Simulation summary

formula & space group & case & functional & remark & ¹⁷⁷Hf isotropic hyperfine parameter a$_{iso}$ [MHz] & ¹⁷⁷Hf anisotropic hyperfine parameter b (A∥ = a + 2b) [MHz] \\
\hline
polar orthorhombic HfO$_2$ & Pca2$_1$, No. 29 & In-for-Hf substitution (In$_{Hf}$), charge -2, spin 1/2, about C1 symmetry, nucleus: Hf with 7 O at 2.03 to 2.29 Å, 3.67 Å from the atom with the most spin & DD-PBE0 on HSE06 geometries & this charge is never the stable one; the electron may be partly the host's own; the isotropic part lacks core polarization & 7.34 & -0.34 \\